{"compound": "Ag1 Ni2 Pd1 Sn2", "space_group": "Cmmm", "system": "(100) in-plane biaxial strain of +2.4%, no out-of-plane cell relaxation", "method": "r²SCAN+SOC", "density of states N(E) averaged over approximately E_F ± 0.2 eV [states/eV per atom]": 0.520, "ΔE vs. the undeformed cell [meV/atom]": 15.67, "mean in-plane stress (negative in compression) [GPa]": 5.505}
{"compound": "Ca2 Cu3 Sb1", "space_group": "R-3m", "method": "PBEsol", "density of states N(E) averaged over approximately E_F ± 0.2 eV [states/eV per atom]": 0.475, "Hill shear modulus [GPa]": 32.65, "modulus of elasticity (Hill average) [GPa]": 84.73, "C11 [GPa]": 123.5, "C12 [GPa]": 46.47, "C13 [GPa]": 50.14}